Computed values

[DFT (LDA)] monoclinic PtAs₂ (C2/c) (remark: doubtful): m_h* (harmonic average over directions) = 0.942 m_0
[HLE16] tetragonal Cs₂BaCl₄ (I4/mmm) (remark: doubtful): m_h* (harmonic average over directions) = 8.489 m_0